{"formula": "surface reaction cyclo[CH₂CH₂CHCHCH](ads) → CpH(ads) + H(ads) on Mo(321)", "xc": "harmonic transition-state theory on rev-vdW-DF2", "remark": "this method missed its lab check on barriers", "log10 of the forward rate constant in s⁻¹ at 200 °C": 10.5, "log10 of the forward rate constant in s⁻¹ at 300 °C": 10.9, "log10 of the forward rate constant in s⁻¹ at 400 °C": 11.1, "log10 of the site-normalized backward rate constant in s⁻¹ at unit coverages, 300 °C": 5.8}
{"formula": "the reaction Ru(C2H4)Cp(CO)2* → RuCp(CO)2* + C2H4* on Ru(0001)", "xc": "harmonic transition-state theory on rev-vdW-DF2", "remark": "this method missed its lab check on barriers; the barrier may be far too high, as the path may not begin at the reactant's lowest pose", "log10 of the forward rate constant in s⁻¹ at 200 °C": -0.1, "log10 of the forward rate constant in s⁻¹ at 300 °C": 2.1, "log10 of the forward rate constant in s⁻¹ at 400 °C": 3.6, "log10 of the site-normalized backward rate constant in s⁻¹ at unit coverages, 300 °C": 1.1}